Computed values

compound & system & method & remark & minimum pseudocubic lattice parameter [Å] & intermediate pseudocubic lattice parameter [Å] & longest pseudocubic lattice parameter [Å] \\
\hline
tetragonal (P42/nmc) HfO2 with Ti on 6.25% of the cation sites & clamped to the polar phase's (001) plane at -3% biaxial strain, in its own lowest orientation, one quasi-random Hf30Ti2O64 cell & DFT (LDA) & not checked against measurements; the tetragonal cell is distorted, and is tetragonal only on average & 4.809 & 5.015 & 5.204 \\
La-doped monoclinic Hf₀.₅Zr₀.₅O₂ (P21/c) with La on 18.8% of cation sites and charge-compensating vacancies on 4.69% of O sites & stress-free, one quasi-random Hf13Zr13La6O61 cell & r²SCAN+rVV10 & not checked against measurements & 5.232 & 5.259 & 5.378 \\